Computed values

Formula	Space group	System	Functional	Remark	Result
SnIn<sub>2</sub>Se	I-42d	-	DFT-PBEsol	-	volume 32.6 Å³ per atom
GaTaTiC	P-3m1	in the HfTaGaC lattice	DFT-PBEsol	without LO-TO splitting	highest zone-center phonon 645 cm⁻¹